{"compound": "(101)-oriented YSeF surface", "space_group": "P4/nmm", "system": "t_film = 10.1 Å", "method": "r2SCAN+D3(BJ)-ATM", "calculated band gap [eV]": 2.0}
{"compound": "In8TeSeS2", "space_group": "Cm", "method": "PBEsol+D3(BJ)", "remark": "doubtful: it includes the strain energy of another functional's geometry", "enthalpy of mixing ΔH_mix from the C2/m end members In4TeS and In4SeS [meV per atom]": 6.887}
{"compound": "MnSe", "space_group": "R-3m", "method": "HSEsol", "remark": "not the ground state", "maximum atom-resolved spin moment [μB]": 4.560}
{"compound": "NbNi2Si2", "space_group": "I4/mmm", "system": "Co substituting for Ni, 1 in 10", "method": "PBEsol", "substitution energy E_sub [eV]": 0.2}
{"compound": "Ge4SSe3", "space_group": "P21/m", "method": "rVV10", "wavenumber of the lowest-lying optical phonon at the Brillouin zone centre (negative if imaginary) [cm⁻¹]": 26.55}
{"compound": "PtPd2Ge4", "space_group": "R-3m", "system": "Au on the Pt site (Au(Pt)), 1 out of 4", "method": "PBEsol", "substitution energy E_sub [eV]": 0.9}
{"compound": "rhombohedral Al4C3", "system": "vanadium on the Al site (4-fold site), 1 out of 36", "method": "TM", "remark": "doubtful: it includes the strain energy of another functional's geometry", "substitution energy E_sub [eV]": 1.5}
{"compound": "Na3HgF6", "space_group": "R3", "system": "In substituting for Hg, 1 in 4", "method": "r²SCAN", "substitution energy E_sub [eV]": -6.8}
{"compound": "Li2NiO2", "system": "(0001) film, around 10 Å in thickness", "method": "OFR2", "maximum atom-resolved spin moment [μB]": 1.542}
{"compound": "TiW2MoAl12", "space_group": "Pmm2", "system": "neutral Mo-on-W antisite (site 2 of 2), 32-atom cell, from the pure elements", "method": "rev-vdW-DF2", "remark": "doubtful: it includes the strain energy of another functional's geometry", "formation energy [eV]": -0.7}
{"compound": "(010)-oriented TiWNi2Si2 surface", "space_group": "P2_1/m", "system": "t_film = 5.4 Å", "method": "LDA", "E_vac − EF [eV]": 5.0}
{"compound": "ilmenite CdSnO3", "system": "H on the O site (H(O)), 1 out of 24", "method": "SevenNet-0+D3(BJ) (machine-learned potential)", "substitution energy E_sub [eV]": 3.3}
{"compound": "Nb2CSb", "space_group": "R-3m", "method": "HSE12s", "DOS near EF (about ±0.2 eV) [states/eV per atom]": 0.596, "mean Fermi velocity ⟨vF⟩ [10⁵ m/s]": 4.849}
{"compound": "Zr10In3Bi3", "space_group": "P-62m", "method": "r2SCAN+SOC", "DOS near EF (about ±0.4 eV) [states/eV per atom]": 0.639}
{"compound": "Ti5TaAl6", "space_group": "Cmmm", "system": "Zr on the Ti site (Zr(Ti)) (next to 8 Al, 1 Ta and 3 Ti), 1 out of 15", "method": "PBEsol", "substitution energy E_sub [eV]": 0.1}
{"compound": "(001)-oriented B1 PuSb surface", "system": "t_film = 6.1 Å", "method": "r²SCAN", "net magnetization [μB per atom]": 2.5}